formula, symmetry, case, functional, remark, result
V2CuGa, P21/m, "(010)-oriented surface, 9.4 Å film", DFT (PBEsol), -, density of electronic states g(E) within roughly 0.2 eV on either side of the Fermi level 0.750 states/eV per atom
ZrAuCu, P-6m2, -, DFT-LDA, -, density of electronic states g(E) within roughly 0.2 eV on either side of the Fermi level 0.613 states/eV per atom; mean carrier speed at the Fermi energy 4.549 10⁵ m/s
SrIn5, P6/mmm, "(10-10) surface, 4.5 Å film", DFT (PBEsol), -, surface energy σ 0.64 J m-2
Fe3Pt, I4/mmm, -, MACE-MPA-0 (machine-learned potential), doubtful: it relaxed to a cell whose proportions differ from the given one's by over 8%, softest optical mode frequency at q = 0 (negative if unstable) 88.08 cm⁻¹